According to HSE, InAl2AsSb2 [P3m1] has a volume per atom of 29.0 Å³ per atom. According to GGA-PBEsol, LaCd2 [P6/mmm] has an electrical resistivity at 300 K of 45.2 μΩ-cm.